Computed values

Formula; System; Method; Remark; Zn 2p core-level binding energy shift relative to the Zn average in the defect-free film [eV]
amorphous form of InGaZnO4; "Zn atom (neighbours O at 1.85, 1.93, 2.02 and 2.07 Å; nearest metal Ga at 2.93 Å), quenched structure 4, no defects"; r2SCAN ΔSCF; "not checked against measurements; a learned potential made the glass"; -0.10